First-principles data

With B3LYP-D4/C-PCM with 12 explicit outer waters, we obtain for the [CrCl2(H2O)3] species in an aqueous medium (square pyramidal, quintet) a mean distance from chromium to the coordinated chlorine atoms of 2.433 Å, an average Cr–Ow bond distance of 2.164 Å, a number of solute–H···OH₂ hydrogen bonds to the outer waters of 6 and a number of H-bonds accepted by the solute from the outer waters of 5.

With r²SCAN molecular dynamics, we obtain for a struck Ge lattice atom in germanium (Fd-3m, no. 227) (bonded to 4 Ge, 144-atom cell at 0 K, kicked about 3° off [-1-1-1], 69° from pointing at a bonded neighbour, on a line that passes 2.1 Å from the Ge atom 4.2 Å ahead, one trajectory after a recoil of 9.95 eV) an E_pot(t = 59.17 fs) − E_pot(perfect crystal) of 6.10 eV, an E_pot(t = 91.11 fs) − E_pot(perfect crystal) of 7.50 eV, an E_pot(t = 134.47 fs) − E_pot(perfect crystal) of 8.29 eV, an E_pot(t = 201.97 fs) − E_pot(perfect crystal) of 8.03 eV, an E_pot(t = 299.47 fs) − E_pot(perfect crystal) of 7.75 eV and an E_pot(t = 449.47 fs) − E_pot(perfect crystal) of 7.92 eV.

Calculations on the reaction Al(CH3CH(CH2)CH3)2(N(CH3)2)* → Al(CH3CH(CH2)CH3)(N(CH3)2)* + CH3CH(CH2)CH3* on Al-terminated Al3Ta(110) with RPBE//rev-vdW-DF2 (remark: this method puts whole depositions too far uphill) yield a ΔE_rxn (species adsorbed separately) of -0.53 eV.

Calculations on the reaction MoOI4* → MoI4* + O* on Si-terminated tetragonal MoSi2(112) with RPBE//rev-vdW-DF2 (remark: this method puts whole depositions too far uphill; the surface itself rearranges) yield a ΔE_rxn (species adsorbed separately) of 0.05 eV.

With B2GP-PLYP-D3(BJ)//ωB97X-D3(BJ), we obtain for the gas-phase dissociative ionization e⁻ + RhCp(C2Me2)(CO) → Rh(C2Me2)(CO) + Cp⁺ + 2 e⁻ (C2Me2: 2-butyne) (remark: not checked against measurements) a thermochemical threshold at 0 K of 11.96 eV.

With ωB97M-V//ωB97X-D3(BJ), we obtain for loss of neutral OAc from SiF3(OAc)⁻ to form SiF3⁻ in the gas phase (remark: not checked against measurements) a dissociation energy at 0 K of 3.28 eV.

Calculations on MoCl5 adsorbed on a full inhibitor layer of (dimethylamino)trimethylsilane (bound by SiMe3(NMe2) → SiC5H14N* + ½ H2; 2.0 per nm²) on clean (110) facet of Mo (1.54 nm² cell) with transition-state theory on rev-vdW-DF2//r²SCAN+rVV10 (remark: not checked against measurements; the inhibitors move aside, over an unknown barrier; with estimated vibrations) yield an Arrhenius E_des for intact molecular desorption at 400 °C of 2.80 eV, a log10 of the rate constant for non-dissociative desorption in s⁻¹ at 250 °C of -9.0, a log10 of the rate constant for non-dissociative desorption in s⁻¹ at 400 °C of -2.9 and a log10 of the rate constant for non-dissociative desorption in s⁻¹ at 550 °C of 0.9.

Calculations on an ordered monolayer of the phosphonic acid C6H6F9O3P (R-PO(OH)2 → RPO3H* + H*, R = 1H,1H,2H,2H-perfluorohexyl, H* on a surface anion) on bare (0001)-oriented α-Al2O3 substrate (2.56 molecules per nm², 1 per cell) with rev-vdW-DF2 (remark: protons moved, so the layer isn't quite the equation's product; includes a rearrangement of the surface) yield a no. of gauche bonds in tails of 0 per cell, a number of adsorbate–surface bonds averaged over the molecules of 3 per molecule and a mean bond length between adsorbate O and surface Al of 1.82 Å.